Computed values

trigonal Mg2SnZn3S3Se3 (#157); PW91 (remark: doubtful: it includes the strain energy of another functional's geometry); ΔH_mix relative to MgZnSSe (P3m1) and SnZnSSe (P3m1): 53.16 meV per atom